Calculations on a substitutional copper impurity at the nickel site in U-Ni-Zn compound UNi₄Zn in F-43m, cubic (1 in 16) with HSE06 yield an average DOS within approximately ±0.4 eV of the Fermi level of 0.663 states/eV per atom.
With r2SCAN, we obtain for a neutral carbon self-interstitial in titanium niobium aluminum carbide Ti₃Nb₂Al₂C₃ in R-3m, rhombohedral (40-atom cell) an average DOS within approximately ±0.4 eV of the Fermi level of 0.363 states/eV per atom.